Co$_2$KCsBr$_8$ (space group P$\bar{1}$) by r2SCAN+U+rVV10 → E$_{form}$ -0.92 eV per atom
Nb$_2$FeSe$_4$ (space group C2/m) by r2SCAN → logarithmic volume derivative of the magnetic moment 0.39, inverse volume compressibility 79.7 GPa